Simulation summary

Within DFT (r2SCAN), interstitial Se in Zr2TiC2 (C2/m) (remark: with one C atom pushed out of its site) is found to have an excess volume of the cell with one added Se atom over the pristine cell of 16.6 Å^3.
Interstitial Se in N3Sc3Zr (I-43m) was studied in DFT (r2SCAN) (remark: with one N atom pushed out of its site), where its excess volume of the cell with one added Se atom over the pristine cell equals 16.6 Å^3.
Interstitial Se in CMoV (P3m1) was studied in DFT (r2SCAN), where its excess volume of the cell with one added Se atom over the pristine cell equals 17.1 Å^3 and its difference in total cell magnetic moment (with minus without one interstitial Se atom) equals 0.00 Bohr magnetons.
Interstitial Se in AsGe2Te6 (C2/c) was studied in r2SCAN+rVV10 (remark: with one Te atom pushed out of its site), where its excess volume of the cell with one added Se atom over the pristine cell equals 48.7 Å^3.
Interstitial Se in C3Hf2Mo (P-3m1) was studied in DFT (r2SCAN) (remark: with one C atom pushed out of its site), where its excess volume of the cell with one added Se atom over the pristine cell equals 29.4 Å^3.
Within DFT (r2SCAN), interstitial Se in Mg2As2O7·2H2O (P2_1/c) is found to have an excess volume of the cell with one added Se atom over the pristine cell of 25.5 Å^3 and a difference in total cell magnetic moment (with minus without one interstitial Se atom) of 0.00 Bohr magnetons.
Interstitial Se in Si3Y4 (I-43d) was studied in DFT (r2SCAN) (remark: with one Si atom pushed out of its site), where its excess volume of the cell with one added Se atom over the pristine cell equals 18.8 Å^3.